Computed values

At the RPBE on r²SCAN geometries level, a Ru-for-Mo substitution in MoN (Pnma, no. 62) (remark: not checked against measurements; the perfect host can distort, which makes this less sure) shows a solution energy of Ru relative to bulk Ru and bulk Mo of 1.80 eV. At the rev-vdW-DF2 on r²SCAN+rVV10 geometries level, one H2O molecule in amorphous SiN:H containing 20 at.% hydrogen (modeled as Si44N62H26) (lowest-energy site in one cell, centered 2.12 Å from the nearest atom of the pristine glass, shortest contact H–N 1.88 Å) (remark: not checked against measurements; the glass is a bond-switching model; for the intact gas, which may also react with the glass) shows a solution energy E_sol (gas-phase reference, negative = bound) of -0.32 eV.